Computed values

According to HSE12, CdZnO2(110) surface [#36] (9.1 Å film) (remark: doubtful: it includes the strain energy of another functional's geometry) has a surface energy γ of 0.80 J/m2.
At the rev-vdW-DF2 level, La3GeN(100) surface [#127] (10.5 Å film) (remark: doubtful: it includes the strain energy of another functional's geometry) shows a surface energy γ of 0.88 J/m2.
At the DFT-r2SCAN level, the (010) surface of TaFeGe [Pnma] (7.6 Å film) (remark: doubtful: it includes the strain energy of another functional's geometry) shows a surface energy γ of 1.94 J/m2.
At the DFT-r2SCAN level, Zn5S2SeTe2(11-20) surface [#160] (4.0 Å film) shows a surface energy γ of 0.24 J/m2.
According to rev-vdW-DF2, the (110) surface of Sr2GeN2 [Cmce] (9.7 Å film) (remark: doubtful: it includes the strain energy of another functional's geometry) has a surface energy γ of 0.92 J/m2.
According to MACE-MPA-0 (machine-learned potential), LiBC(11-20) surface [#194] (4.1 Å film) has a surface energy γ of 2.67 J/m2.
According to DFT (LDA), TlSe-type InGaTe2(100) surface (4.1 Å film) (remark: doubtful: it includes the strain energy of another functional's geometry) has a surface energy γ of 0.33 J/m2.
According to DFT (LDA), the (11-20) surface of CaNiO3 [R-3c] (10.6 Å film) (remark: doubtful: it includes the strain energy of another functional's geometry) has a surface energy γ of 1.26 J/m2.